cinnabar mercury(II) telluride [#152] / GW (G₀W₀@LDA) / calculated band gap Eg: 0.63 eV [observed: HgTe (zincblende, F-43m): band gap = 0.0 eV (298 K, zero-gap, direct)]
gamma′-tetracobalt nitride / DFT (PBE) / volume: 10.4 Å³/atom
hexagonal WSi2 [P6222] / DFT (PBE) / length of lattice vector a: 4.615 angstrom / cell length c: 6.647 angstrom / volumetric mass density: 9.754 g/cm3 / average nearest-neighbor distance: 2.579 angstrom / minimum nearest-neighbour distance for W: 2.592 angstrom [observed: a = 4.61, c = 6.415 Å (hexagonal C40), density = 10.12 g/cm³ (CrSi2 type (C40), X-ray density)]
In5GaN6 [P3m1], +1% uniaxial strain along [0001] / DFT (PBE) / E(ε) − E(0): 0.855 meV atom⁻¹ / axial stress under uniaxial loading (tensile positive): 1.912 GPa
ZnV2O6 [C2], +0.8% biaxial strain in the (001) plane / DFT (PBE) (remark: doubtful: this method may have relaxed the cell to another structure than the given one) / hole effective mass (harmonic mean over directions): 2.310 mₑ / E(ε) − E(0): 0.473 meV atom⁻¹ / mean biaxial stress (tension positive): 0.704 GPa
NiMnPtFe [#47] / r2SCAN meta-GGA (remark: doubtful: it includes the strain energy of another functional's geometry) / enthalpy of formation: -0.31 eV atom⁻¹
Ta₂ScLuO₈ [#3] / DFT (PBE) / hole effective mass (harmonic mean over directions): 2.213 mₑ
Cs4Rb2Fe2O5 [C2/m] / PBE+U / length of lattice vector a: 7.370 angstrom / b lattice parameter: 12.42 angstrom / cell length c: 7.300 angstrom / conventional unit cell angle β: 93.60 °
AuIrMn₆ [#187] / r2SCAN meta-GGA (remark: doubtful: a missing or small moment may come from starting with too little spin, or none) / enthalpy of formation: 0.34 eV atom⁻¹
Sc4In3N7 [C2/m], +2% uniaxial strain along [010] / DFT (PBEsol) / effective mass of electrons: 0.88 mₑ
Ru₂Ni [#71] / DFT (PBEsol) / near-Fermi-level density of states (DOS, window half-width ≈ 0.2 eV): 0.961 states/eV per atom / mean carrier speed at the Fermi energy: 3.808 10⁵ m/s
SnAl₂PbO₆ [#155] / DFT (PBEsol) / enthalpy of formation: -2.10 eV atom⁻¹
TaSbO₅ [#6] / PBE0 / calculated band gap Eg: 3.78 eV
AgH₄AsO₄ [#10] / DFT-LDA (remark: doubtful: it includes the strain energy of another functional's geometry) / enthalpy of formation: -0.90 eV atom⁻¹
ScSbSe₂Te [#10] / rev-vdW-DF2 / hole effective mass (harmonic mean over directions): 0.274 mₑ
Co3Cu3Sn2 [Amm2], -3% biaxial strain in the (001) plane / SevenNet-l3i5 (machine-learned potential) / E(ε) − E(0): 12.96 meV atom⁻¹ / mean biaxial stress (tension positive): -5.007 GPa